When MnBeGeSiAs4 (space group I-4, no. 82) is calculated with BLYP (remark: doubtful: it includes the strain energy of another functional's geometry), the mixing enthalpy with respect to I-4 Be2GeSiAs4 and I-4 Mn2GeSiAs4 is 23.77 meV atom⁻¹.